DFT results

- Ba2FeInO5 (space group Imma, No. 74), at 300 K: r2SCAN+U frequency below which phonons contribute 50% of κL 53 cm⁻¹, frequency below which phonons contribute 90% of κL 273 cm⁻¹
- Ba2InO3Br (space group P4/nmm, No. 129), at 300 K: r2SCAN meta-GGA frequency below which phonons contribute 50% of κL 48 cm⁻¹, frequency below which phonons contribute 90% of κL 286 cm⁻¹